Formula & Case & Theory & Remark & ⁷³Ge hyperfine principal value A_1 (ordered by increasing magnitude) [MHz] & ⁷³Ge A-tensor principal component (second largest in magnitude) [MHz] & Principal ⁷³Ge HFCC of greatest magnitude [MHz] \\
\hline
hexagonal GeO2 & germanium–oxygen divacancy, charge +1, spin 1/2, about C1 symmetry, nucleus: Ge with 4 O at 1.74 to 1.77 Å, 1.77 Å from the atom with the most spin & HSE06 & the isotropic part lacks core polarization & 25.7 & 27.0 & 28.1 \\
zinc-blende Si0.5Ge0.5 & cadmium substitutional on silicon, an ordered alloy, charge -1, spin 1/2, about Cs symmetry, nucleus: Ge with 3 Si at 2.37 to 2.38 Å and 1 Cd at 2.63 Å, with the most spin & HSE06 & sensitive to the k-mesh; the isotropic part lacks core polarization & -18.4 & -18.5 & -69.9 \\